First-principles data

Crystal, Space group, Case, Method, Remark, Result
Pt7Ni, "Fm-3m, cubic", "biaxial ε∥ = +2%, (001) plane", MACE-MPA-0 (machine-learned potential), without LO-TO splitting, maximum zone-center phonon frequency (no LO-TO splitting) 193 cm-1
AcSBr, "P4/nmm, tetragonal", -, r2SCAN+D3(BJ), -, computed band gap 3.59 eV
Hg2Zn4S3Se3, "P3m1, trigonal", [0001] axis strained uniaxially by -2%, vdW-DF3-opt2, -, volume per atom 23.1 Å³ per atom
half-Heusler HfCoBi, F-43m, -, N12, -, bulk modulus K 137 GPa
CaAgTeI, "R-3m, rhombohedral", -, HSE06+D3, -, softest optical mode frequency at q = 0 (negative if unstable) 21.12 cm-1
Cd3Hg2SeTe4, I-4m2, -, DFT (r2SCAN), -, volume per atom 34.1 Å³ per atom
AsBi4P, "Cm, monoclinic", -, HSE06+D3(BJ), doubtful: the cell and its end members may not have kept one structure, enthalpy of mixing ΔH_mix from the Cm end members AsP5 and AsBi5 27.34 meV/atom
Ga3Al3P4As2, "P3m1, trigonal", -, DFT-PBEsol, -, E_form -0.44 eV atom⁻¹
PbBiF5, "C2/c, monoclinic", -, PBEsol+D3(BJ), -, computed Eg (direct) 3.361 eV
TaVNi6, "Cmmm, orthorhombic", [100] axis strained uniaxially by +2%, HISS, -, volume per atom 11.3 Å³ per atom
CsLuS2, P63/mmc, -, PET-OMat-S (machine-learned potential), without LO-TO splitting, maximum zone-center phonon frequency (no LO-TO splitting) 280 cm-1
SmNi2P2, "Fmmm, orthorhombic", "+3% biaxial strain in (001), no Poisson relaxation", hybrid DFT (HSE06), -, magnetic moment 0.00 μ_B/atom
Al2BP3, P3m1, "+3% uniaxial strain along [0001], other dimensions held", GW (G0W0 from HSE06), -, computed band gap 1.94 eV
Hg2Be2SSe3, "P3m1, trigonal", cell parameters taken from Cd2Be2SSe3, DFT (LDA), -, computed band gap 0.00 eV
Ta2V2CN, "P3m1, trigonal", -, PET-OMAD-S (machine-learned potential), -, C44 64.79 GPa; Poisson's ratio (Voigt–Reuss–Hill average) 0.326; polycrystalline P-wave velocity 5.606 km s⁻¹; isotropic aggregate VS 2.847 km s⁻¹; θD^el 415.6 K
MgAuZn2, "I4/mmm, tetragonal", -, DFT (r2SCAN), -, resistivity ρ at 300 K 6.9 μΩ-cm